Simulation summary

compound	symmetry	case	functional	result
Al1 C1 Ti2	No. 194	bismuth diffusing by the vacancy mechanism, substituting for Al, as a complex with a vacant Al site	r2SCAN meta-GGA	Bi magnetic moment at the saddle point 0.03 μB; relaxation volume at the saddle point 7.5 Å³; closest Bi-Ti contact in the saddle-point configuration 2.90 Å; closest Bi-Al contact in the saddle-point configuration 3.00 Å
Hf (hafnium)	No. 194	bismuth on a lattice site (Bi_Hf)	r2SCAN meta-GGA	Bi magnetic moment 0 μB; relaxation volume 1.5 Å³; minimum Bi-Hf distance 3.16 Å